| Crystal | Symmetry | Case | Functional | Computed bandgap [eV] |
|---|---|---|---|---|
| MgHg3S2Te2 | R3m | biaxially strained by -1% in the (0001) plane | HSE06 | 0.0 |
| Ti5NbC2N4 | Amm2 | - | HSE06 | 0.0 |